DFT results

1. Ta substituting for Co at the Si-terminated CoSi₂(111)/bilayer graphene coincidence interface, solute density one per 1.10 nm², 3:7 coincidence cell, 10.9° rotation, graphene strained by 0.1% and 0.1%: rev-vdW-DF2 (remark: not checked against measurements; an idealized interface, with no sites tried inside the graphene; a lower, rearranged form isn't counted) segregation energy from its most stable form, off the lattice sites beside an empty Co site, in bulk CoSi2 (negative if bound) (most stable site) -0.61 eV
2. non-crystalline Ga-Zn oxide of metal composition Ga:Zn = 1:5, Ga atom (bonded to 4 O and 1 H; to 4 O without the defect; 1.72 Å from the defect) at interstitial H (charge -1; as H on metal; nearest metals Zn at 1.6 Å, Ga at 1.7 Å, Ga at 3.1 Å, Zn at 3.2 Å and Zn at 3.4 Å): LAK on r²SCAN geometries (remark: such values missed their lab check; a learned potential made the glass; usually not the lowest form at this charge) ⁷¹Ga C_Q 8.6 MHz
3. diffusion of the pair of substitutional W and a vacancy on Ni sites in bulk MnP-type NiSi: r2SCAN (remark: not checked against measurements) migration energy barrier 2.20 eV
4. GeSe with an amorphous structure, reaction Ge-Se + HCl → Ge-Cl + H-Se of one molecule with one Ge-Se bond, single site selected for low E_TS, d(Ge–Se) = 2.41 Å, θ(Ge–Se–Ge) = 113°, attacked Ge bonded to 1 Se + 3 Ge, leaving Se to 2 Ge: r²SCAN+rVV10 (remark: a learned potential made the glass) zero-point shift in the energy of the molecular precursor state at the bond (free gas and empty glass as reference) 0.04 eV
5. the reaction cyclo[CCCH2CH2CCCH2CH]* → cyclo[CCCH2CH2CCCHCH]* + H* on Ir(100): r²SCAN+rVV10//rev-vdW-DF2 (remark: not checked against measurements) reaction energy with each species adsorbed separately -0.26 eV
6. SiO₂/4H-SiC(112̄0), C atom (bonded to 1 C at 1.56 Å and 3 Si at 1.92 to 1.95 Å; 1.7 Å from the defect's centre; 2.4 Å into the 4H-SiC from the interface) at a Si vacancy (charge +1; spin moment 1 μB; 3.8 Å into the 4H-SiC from the interface) in a stack: PBEsol ΔSCF on HSE06 geometries (remark: atoms' shifts narrowly missed their lab check; one small model of the interface; atoms move off their sites) C 1s initial-state shift with respect to the average binding energy in the interior of the 4H-SiC without the defect 1.13 eV, screening term in ΔE_B(C 1s), with the mean line inside the defect-free 4H-SiC taken as zero -0.02 eV
7. Br/Al(111) at a coverage of 4.8 atoms/nm², recoil ejection of Br from the surface, kick along the outward normal to the Br atom, which has 1 Br-Al bond to the surface and is outermost, 0.83 nm² cell at 0 K, one trajectory after a recoil of 3.912 eV, the departing fragment being the kicked atoms with any ligands that hung on them, less any that have broken away: r²SCAN molecular dynamics out-of-plane kinetic energy of the departing fragment at 16.99 fs 3.60 eV, out-of-plane kinetic energy of the departing fragment at 36.05 fs 2.84 eV, out-of-plane kinetic energy of the departing fragment at 57.65 fs 1.94 eV, out-of-plane kinetic energy of the departing fragment at 81.03 fs 1.37 eV, out-of-plane kinetic energy of the departing fragment at 108.3 fs 1.19 eV, out-of-plane kinetic energy of the departing fragment at 143.36 fs 0.55 eV
8. rutile GeO₂ (space group No. 136), Cu-for-Ge substitution, charge +1, spin 2, about C2v symmetry, nucleus: O with 1 Cu at 1.98 Å and 2 Ge at 1.98 to 2.04 Å, 1.98 Å from the atom with the most spin, mean of 2 alike: r²SCAN on HSE06 geometries (remark: not a gapped ground state in this method; in a test radical the isotropic part was over 25% off the all-electron value) isotropic ¹⁷O HFCC -30.8 MHz, anisotropic part b of the ¹⁷O hyperfine interaction (A∥ = a_iso + 2b) -19.8 MHz
9. 16-formula-unit anatase TiO₂ cell containing 1 substitutional Pb_Ti and 2 interstitial H_i, space group C2, lowest-energy configuration sampled, fully relaxed at zero pressure, a ≤ b in the parent anatase frame, single domain, strain held fixed, 0 K: PBEsol (remark: the same calculation in r2SCAN+rVV10 missed its lab check) smallest principal component of the static permittivity tensor 29.7, intermediate principal value of the static permittivity tensor 45.1, static relative permittivity ε_r (maximum principal value) 47.9
10. non-crystalline Ga-Zn oxide of metal composition Ga:Zn = 1:1, O atom (of a hydroxyl; neighbours Zn at 1.94 Å (which has 4 O), Zn at 2.08 Å (4 O), Zn at 2.20 Å (4 O); H at 0.968 Å; 0.97 Å from the defect) at interstitial H (charge +1; as a hydroxyl; nearest metals Zn at 2.3 Å, Zn at 2.4 Å, Zn at 2.4 Å, Zn at 2.6 Å and Ga at 3.6 Å), smeared by 1 eV, energy axis anchored to the peak position measured for ZnO: LAK with a full core hole on r²SCAN geometries (remark: such values missed their lab check; a learned potential made the glass) photon energy at which the O K-edge absorption cross section first reaches 0.25 Mb 533.13 eV, O K-edge XAS centroid (528–548 eV) 539.08 eV, position of the 1st of 2 absorption peaks at the O K edge 535.8 eV, O K-edge XAS peak position (peak 2 of 2) 541.2 eV
11. 4H-SiC, Mg-for-Si substitution neighboring an As-for-Si substitution, 4H polytype, charge +1, spin 1, on the hexagonal site of Si and the quasi-cubic site of Si, about Cs symmetry, nucleus: Mg with 4 C at 2.07 to 2.13 Å, part of the defect, 2.13 Å from the atom with the most spin: r²SCAN on HSE06 geometries ²⁵Mg quadrupolar coupling constant C_Q -9.87 MHz, local spin population from Voronoi analysis 0.095 electrons
12. monoclinic ZrO2 (space group P21/c), C on O's site next to Cl on O's site, charge 0, spin 1/2, on the O site with 4 Zr at a mean 2.21 Å and the O site with 3 Zr at a mean 2.09 Å, about C1 symmetry, nucleus: C with 4 Zr at 2.20 to 2.31 Å and 1 Cl at 2.49 Å, part of the defect and with the most spin: r²SCAN on HSE06 geometries (remark: this charge is never the stable one; in a test radical the isotropic part was over 25% off the all-electron value) A_iso(¹³C) 79.8 MHz, dipolar ¹³C hyperfine coupling constant T (A∥ = a_iso + 2T) 58.1 MHz
13. Cl adatom defect in free-standing monolayer WTe₂ (2H phase): r²SCAN+rVV10 (remark: a further charge may be stable) lowest-energy charge state for a mid-gap Fermi level -1 e
14. bcc Mo Σ11 (332)[11̄0] symmetric tilt grain boundary containing Pd, 1 solute atom per 0.93 nm²: r2SCAN (remark: only its sign was checked against measurements) change in ideal work of separation per segregant atom, Rice-Wang thermodynamic model, segregant at its most favourable site on either fracture surface (negative if embrittling) -0.28 eV, areal change in separation energy caused by the solute, for the most favorable site on either fracture surface -0.05 J/m2
15. Cl diffusing outward at the Ti(0001) surface, initial state: most stable subsurface site down to 2.15 Å, final state: most stable surface site, 1.9 Cl atoms nm⁻²: r²SCAN+rVV10 on rescaled rev-vdW-DF2 geometries (remark: not checked against measurements; magnetic, but relaxed without spin) zero-point-exclusive overall barrier height 0.18 eV
16. wurtzite GaN, Mg-for-Ga substitution neighboring a F-for-N substitution, charge 0, spin 1/2, about C1 symmetry, nucleus: Ga with 4 N at 1.94 to 1.95 Å, 3.14 Å from the atom with the most spin: PBEsol on HSE06 geometries (remark: this charge is never the stable one) C_Q(⁶⁹Ga) 2.12 MHz, local spin population from Voronoi analysis 0.011 electrons